r2SCAN gives defect complex of an oxygen vacancy and an added nitrogen atom near the a-Al2O3/a-InGa3Zn2O8 heterointerface (a-InGa3Zn2O8 side of interface 1, d = 1.1 Å) (remark: one site in one model; a metastable level in HSE06; the glass itself may hold the carrier; includes a wider rearrangement of the stack; the same calculation in HSE06 missed its lab check) a +3/+2 trap level above the valence band edge of amorphous InGa3Zn2O8 of 1.09 eV, a +2/+1 trap level above the valence band edge of amorphous InGa3Zn2O8 of 1.49 eV and a +1/0 trap level above the valence band edge of amorphous InGa3Zn2O8 of 1.30 eV.